First-principles data

crystal & symmetry & case & functional & remark & result \\
\hline
ScYSi2O7 & C2 & - & r2SCAN & - & formation energy -3.48 eV per atom \\
Zr$_{2}$CSn MAX phase & - & +1.5% biaxial strain parallel to (0001) & revTPSS & - & density of states within about 0.2 eV of the Fermi level 0.380 states/eV per atom \\
SnHfO$_{3}$ & No. 148 & - & optB88-vdW & - & volume 17.5 Å³ per atom \\
Hf$_{3}$GeO$_{8}$ & No. 65 & - & r2SCAN & doubtful & electron effective mass 0.77 electron masses \\
ReSSe & No. 187 & - & r2SCAN & - & density of states within about 0.2 eV of the Fermi level 0.826 states/eV per atom \\
Sr$_{3}$ScVO$_{6}$ & No. 15 & - & PBE+U & - & largest spin moment on one atom 1.810 μB \\
In$_{2}$Ga$_{2}$PAs$_{2}$Sb & No. 25 & +1.6% uniaxial strain parallel to [001] & PBEsol & - & longest distance from As to its first shell of neighbours 2.629 Å; mean transverse strain -0.539 % \\
Ba$_{3}$ZrSn$_{2}$O$_{9}$ & No. 65 & - & rigid-ion Morse (force field) & - & volume 14.3 Å³ per atom \\
Fe$_{3}$Pt$_{3}$Pd$_{2}$Ni$_{4}$ & No. 25 & under +3.38% shear between [010] and [100] & PET-OMat-S (machine-learned potential) & - & energy relative to the unstrained cell 5.288 meV/atom; shear stress 3.821 GPa \\
SnSi$_{3}$O$_{8}$ & No. 47 & +1% biaxial strain parallel to (001) & PBEsol & - & hole mass (harmonic mean over directions) 1.376 m_e; energy relative to the unstrained cell 3.868 meV/atom; mean in-plane stress, positive in tension 7.303 GPa \\
ScGeSbTe4 & I-4m2 & - & LDA & - & lattice constant a 5.890 Å; lattice constant c 11.65 Å; density 6.159 g/cm³; mean distance to the nearest neighbour 2.904 Å \\
Ta2Re2S5Se3 & Pm & - & PBE+D3(BJ) & - & mean distance from the Re site to its 6 nearest neighbours 2.441 Å \\